compound	symmetry	system	method	remark	result
transition state 1 in the aqueous-phase Si–O scission of the SiO₂ model cluster Si(OH)₃-OSiH₃ by H₃PO₄	-	1 further explicit water, etchant at 1 mol/L, associative path; at this point: Si-O forms	B3LYP-D4/C-PCM	-	Si-O distance (bond to the leaving group) 1.677 Å; magnitude of the imaginary frequency 102 cm-1; Si-O distance (forming bond) 2.156 Å; angle between the forming bond and the bond to the leaving group 179 degrees
non-crystalline In–Ga–Zn oxide with [In]:[Ga]:[Zn] = 1:2:1	-	O atom (bonded to 2 In and 1 Ga; to 1 In, 1 Ga and 1 Zn without the defect; 2.78 Å from the defect) at an O vacancy holding one H (charge +1; as H on metal; the missing O was bonded to 1 In and 2 Zn; nearest metals Zn at 1.9 Å, In at 1.9 Å, Zn at 1.9 Å, Ga at 3.5 Å and Ga at 3.7 Å)	LAK on r2SCAN geometries	such values missed their lab check; a learned potential made the glass; includes a lasting rearrangement of the glass	quadrupole coupling C_Q of ¹⁷O 4.20 MHz
hafnium zirconate	Pc, monoclinic	complex formed by Al on the Zr site and interstitial H, total magnetization (μB): 1 for q = -1, 0 for q = -2, metastable minimum for q = -2	r2SCAN	one charge is never the lowest (negative U); one charge would lose its carrier to a band; the host itself traps this carrier about as well; this method missed its lab check	transition level above valence band (-1/-2) 4.65 eV; transition level below conduction band (-1/-2) -0.18 eV
alpha-Al2O3	R-3c	Ca on Al's site next to a vacancy of O, charge +2, spin 1/2, about C1 symmetry, nucleus: Al with 6 O at 1.84 to 2.02 Å, 2.02 Å from the atom with the most spin	HSE06	the isotropic part lacks core polarization	principal ²⁷Al hyperfine value (smallest in size) -9.90 MHz; principal ²⁷Al hyperfine value (middle in size) -12.7 MHz; principal ²⁷Al hyperfine value (largest in size) -12.9 MHz
OH/H-terminated GaAs(110) (OH on every top Ga, H on every top As)	-	etch step *Ga + *AsH + HF(g) + NH3(g) → *Ga-F + *AsH-H + NH3(g) (HF splitting its H-F bond over Ga and AsH, with NH3 as the proton's relay), A = 1.35 nm² per surface cell	RPBE//r2SCAN+rVV10	not checked against measurements; the surface is metastable, as it has a lower form	activation barrier (from the adsorbed state) 1.69 eV; transition-state energy (relative to the separated reactants) 0.89 eV
amorphous HfO2 with 6.7 OH per nm²	-	band of the bend of OH bonded to two Hf (the highest in wavenumber of 6 such; one mode per cell), 1.2 nm² cell	PBEsol	not checked against measurements; one small patch, and a learned potential made the glass; rough, from few k-points	infrared intensity (per cell, summed over both in-plane directions) 190 km/mol
Si-N bond breaking by aqueous N(CH₃)₄⁺/OH⁻ etchant in the Si nitride model cluster Si(NH₂)(OH)₂-N(SiH₃)₂	-	with 3 extra water molecules treated explicitly, 1 mol L⁻¹ preassembled etchant, via an associative pathway	ωB97M-V/SMD//B3LYP-D4	this method missed its lab check; ωB97M-V's Si-N barriers are far below those from measured etch rates	Gibbs energy barrier at 25 °C (largest rise from the reactants or any minimum reached first) 57.1 kJ/mol; log10 of the Eyring rate per bond in s⁻¹ (25 °C, 1 mol/L of preassociated etchant) 2.8
N(CH₃)₂(ads) → CH₃NCH₂(ads) + H(ads) on Al-terminated Ni₂Al₃(10-11)	-	-	optB88-vdW//rev-vdW-DF2	the same calculation in rev-vdW-DF2 missed its lab check; the barrier may be too low, as DFT didn't follow the whole path	activation barrier from the adsorbed reactant 1.03 eV
Ga on Si's site near the interface of amorphous SiO₂ on amorphous InGaZnO₄ (model 2)	-	interface 1, depth 1.6 Å into a-SiO₂, 4 oxygen neighbors	HSE06	one site in one model	net spin moment (charge state -1) 0.00 μB; length of the Ga atom's shortest bond, to O (charge state -1) 1.783 Å; intrinsic atomic orbital (IAO) charge of the Ga atom (charge state -1) 1.22 e
cubic Y2O3	Ia-3	Ge on Y's site next to N on O's site, charge -1, spin 1/2, on the Y site with 6 O at a mean 2.28 Å, about C1 symmetry, nucleus: N with 1 Ge at 1.82 Å and 3 Y at 2.30 to 2.41 Å, part of the defect, 1.82 Å from the atom with the most spin	PBEsol on HSE06 geometries	this charge is never the stable one	isotropic ¹⁴N hyperfine coupling a 23.5 MHz; axial ¹⁴N hyperfine coupling b (A∥ = a + 2b) 7.74 MHz; quadrupole coupling eQVzz/h of ¹⁴N 2.05 MHz; net spin on the atom (in its Voronoi cell) 0.159 electrons
amorphous InGaZnO₄	-	In atom (bonded to 6 O; 3.82 Å from the defect) at an O vacancy (charge +2; the missing O was bonded to 2 Ga and 1 Zn; nearest metals Zn at 2.1 Å, Ga at 2.4 Å, Zn at 2.9 Å, Ga at 2.9 Å and In at 3.1 Å)	LAK on r2SCAN geometries	such values missed their lab check, which had only other elements; a learned potential made the glass	quadrupole coupling C_Q of ¹¹⁵In -154 MHz
h-BN	P63/mmc	Si on B's site, at the measured lattice, charge 0, spin 1/2, about C3v symmetry, nucleus: B with 3 N at 1.44 to 1.45 Å, 4.4 Å from the atom with the most spin, mean of 3 alike	DD-PBE0 on HSE06 geometries	-	isotropic ¹¹B hyperfine coupling a 0.15 MHz; axial ¹¹B hyperfine coupling b (A∥ = a + 2b) 0.22 MHz; quadrupole coupling eQVzz/h of ¹¹B 3.73 MHz; net spin on the atom (in its Voronoi cell) 0.001 electrons
tantalum disilicide	P6₂22, hexagonal	freestanding 1.13 nm thick membrane with (10-11) surface orientation, made, 29-atomic-layer slab with two Si-terminated surfaces, each cleaved 0.67 Å above the underlying Si layer	r2SCAN	this method missed its lab check on elements' work functions	work function 5.17 eV
1L-TaOBr₂ in the NbOI₂-type phase	-	structural relaxation initialized in a polar state	PBEsol	not checked against measurements; it has no polar well	valence band maximum relative to the vacuum above -5.365 eV; conduction band minimum relative to the vacuum above -4.494 eV
RhSi	Pnma	Ta on Si's site	r2SCAN	not checked against measurements	solution energy (against bulk Ta and bulk Si) 2.15 eV
Si2CN4	Aea2	interstitial Mn, with chemical potentials relative to the elements of -1.38 eV for Mn	r2SCAN with HSE06 band edges	a lower state may be missing; the host itself is unstable; the chemical potentials are unsure; an unsure finite-size correction; not checked against measurements	formation energy with Fermi level at valence band top (charge +3) -1.53 eV; formation energy with Fermi level at valence band top (charge +2) -2.10 eV; formation energy with Fermi level at valence band top (charge -3) 17.41 eV
a single Bi adatom at a close-packed step of Ir(100)	-	-	PBEsol	the same calculation in r2SCAN+rVV10 missed its lab check on barriers	hopping barrier on the upper terrace 0.950 eV; hopping barrier along the step's foot 0.523 eV; barrier for descending the step by a hop, from its upper edge 1.270 eV; Ehrlich-Schwoebel barrier by a hop (descent saddle less terrace saddle) 0.294 eV
loss of one H atom from adsorbed HCOOH to the Rh(111) surface, leaving HCOO* and H*, at a fluorine precoverage of 9.9 atoms per nm²	-	lateral cell area: 1.01 nm²	rev-vdW-DF2	this method missed its lab check on clean surfaces' barriers; the barrier may be too high, as the path starts above the reactants' lowest state; the clean surface's value is doubtful	energy of the transition state less that on the clean surface, both relative to the gas 0.43 eV
Sc,V-codoped polar orthorhombic HfO₂ (Pca2₁) with 9.38% Sc and 9.38% V on the cation sites	-	no applied stress, random alloy modelled by one Hf₂₆Sc₃V₃O₆₄ SQS, single-domain, axis convention: 1 the longest axis, 3 parallel to P on the fluorite-referenced branch	r2SCAN	not checked against measurements	elastic constant C11 291 GPa; elastic constant C22 360 GPa; elastic constant C33 364 GPa; elastic constant C23 121 GPa; elastic constant C13 73 GPa; elastic constant C12 108 GPa
β-gallium sesquioxide	-	complex formed by Hf on the Ga site and a native O interstitial, charge +1, at a 6-fold site of Ga and a 3-fold site of O, C1 symmetry, atom: the defect's O, with 1 O, 1 Ga and 1 Hf as neighbours	r2SCAN	-	on-site force constant (stiffest axis, with all other atoms held) 18.7 eV/Å²; on-site force constant (middle axis, with all other atoms held) 13.0 eV/Å²; on-site force constant (softest axis, with all other atoms held) 5.84 eV/Å²
thermal MoSi₂ ALD (MoBr₄ → SiH₂I₂) on the Si-terminated (10-11) face of hexagonal-phase MoSi₂	-	doses: 10 Pa for 2 s then 100 Pa for 10 s, with 5 s purges	a mean-field microkinetic model on r2SCAN+rVV10//rev-vdW-DF2 (worse than guessing on published processes)	this model missed its lab check; growth from the precursor alone may be false; some by-products' volatility is assumed; saturation is unsure, as dense layers rebuild the surface; no growth of MoSi2, with solid MoBr2 favoured; that may be false, as this functional puts deposition too far uphill	net Mo growth per cycle (100 °C) 0.00 atoms/nm²; net Si growth per cycle (100 °C) 0.00 atoms/nm²
amorphous indium-zinc oxide (1:2 In:Zn)	-	O atom (bonded to 1 In and 3 Zn; 2.92 Å from the defect) at interstitial H (charge -1; as a hydroxyl; nearest metals Zn at 2.5 Å, Zn at 2.5 Å, In at 2.7 Å, In at 2.9 Å and Zn at 3.0 Å)	r2SCAN	such values missed their lab check; a learned potential made the glass; it may ionize in a larger cell; metals trap two of the electrons, and in HSE06 such forms are almost never as stable as charge +1; includes a lasting rearrangement of the glass	quadrupole coupling C_Q of ¹⁷O 3.11 MHz; field-gradient asymmetry η 0.89
Ni(CH₂CHCH₂) on Si-terminated NiSi₂(111) with 7.8 preadsorbed Si atoms per nm²	-	lateral cell area: 1.15 nm²	rev-vdW-DF2	this method missed its lab check on clean surfaces; the surface itself rearranges	formation energy (against Ni(s), CH4(g) and H2(g)) 1.78 eV; change in adsorption energy from the clean surface (positive if weaker) 0.14 eV
one Zr solute atom at a substitutional site 1.9 Å under the FM Co(0001) surface	-	-	rev-vdW-DF2	this method missed its lab check on pure metals	substitution energy (Zr taken from solid Zr, Co returned to ferromagnetic solid Co) 0.20 eV; segregation energy (from the like site 4.0 Å deep, negative if this site is favored) -0.09 eV